GGA-PBEsol gives Ga2Nb5Ta (P-4m2) a formation energy per atom of -0.19 eV per atom.
r2SCAN meta-GGA gives WInYBaO6 (R3m) a formation energy per atom of -2.73 eV per atom.
r2SCAN+rVV10 gives BeCu3Te4 (I-42m) a formation energy per atom of -0.12 eV per atom.
optB86b-vdW predicts that Pb2S3 (C2/m) has a formation energy per atom of -0.36 eV per atom.
r2SCAN meta-GGA gives VOF4 (P2_1/m) a formation energy per atom of -2.57 eV per atom.
HSE06 hybrid DFT gives Bi2SnMg4Ba (R-3m) a formation energy per atom of -0.58 eV per atom.
rev-vdW-DF2 gives SF7B (P2_13) a formation energy per atom of -2.24 eV per atom. In experiments on SF7B (phase not stated), the formation enthalpy is -2025 kJ/mol (298 K).
HSE06 hybrid DFT gives Tl2Ca2Pb2Mg3Ge4Se16 (I-42d) a formation energy per atom of -0.85 eV per atom.
r2SCAN+rVV10 gives AgBa (Cmcm) a formation energy per atom of -0.24 eV per atom.
r2SCAN+rVV10 predicts that CdMgP4 (F222) has a formation energy per atom of -0.32 eV per atom.
r2SCAN meta-GGA predicts that PtHo2BaO5 (Pnma) has a formation energy per atom of -2.97 eV per atom.
r2SCAN+U gives Nb2Ni4O9 (P3c1) a formation energy per atom of -2.04 eV per atom.
r2SCAN meta-GGA predicts that CuPt7 (Fm-3m) has a formation energy per atom of -0.08 eV per atom.
GGA-PBEsol gives SnTa3 (Cmcm) a formation energy per atom of 0.01 eV per atom.
r2SCAN+rVV10 predicts that TiCa2S4 (Pbam) has a formation energy per atom of -2.00 eV per atom.
r2SCAN+rVV10 gives Rb4Hf2O2F10 (Pnnm) a formation energy per atom of -3.43 eV per atom.
r2SCAN+rVV10 predicts that Sr2Mg2O7B2 (R-3m) has a formation energy per atom of -2.85 eV per atom.
r2SCAN meta-GGA gives HgYTlTe3 (Cmcm) a formation energy per atom of -0.88 eV per atom.
r2SCAN meta-GGA gives Mg13GeO12 (P4/nmm) a formation energy per atom of -2.71 eV per atom.
r2SCAN meta-GGA predicts that NbHfCd2O6 (R-3) has a formation energy per atom of -2.50 eV per atom.
r2SCAN meta-GGA predicts that Ca3Mg2Al4Si4P2 (C2/m) has a formation energy per atom of -0.58 eV per atom.
r2SCAN meta-GGA predicts that ReLaCs2N4 (Pmn2_1) has a formation energy per atom of -0.81 eV per atom.
optB86b-vdW gives laitakarite (Bi4Se2S) a formation energy per atom of -0.28 eV per atom.
r2SCAN+rVV10 gives IrKTe2 (R-3m) a formation energy per atom of -0.62 eV per atom.
r2SCANh predicts that Na3P (Fm-3m) has a formation energy per atom of -0.42 eV per atom. In the lab, Na3P (Na3As type, P63/mmc) shows a formation enthalpy of -32 kcal/mol.
r2SCAN meta-GGA predicts that RhCoFe2 (Fm-3m) has a formation energy per atom of -0.20 eV per atom.
HSE06 hybrid DFT gives PbSr2 (P6_3/mmc) a formation energy per atom of -0.61 eV per atom.
r2SCAN meta-GGA predicts that ZnAuSc2 (P4/mmm) has a formation energy per atom of -0.65 eV per atom.
r2SCAN meta-GGA gives PtLi4 (I4/m) a formation energy per atom of -0.35 eV per atom.
r2SCAN meta-GGA gives Ba3Na4Ge2N6 (C2/m) a formation energy per atom of -0.43 eV per atom.
HSE06+D3 predicts that HgZn4Te5 (R3m) has a formation energy per atom of -0.45 eV per atom.
r2SCAN meta-GGA predicts that ZnCuS2 (I-42d) has a formation energy per atom of -0.57 eV per atom.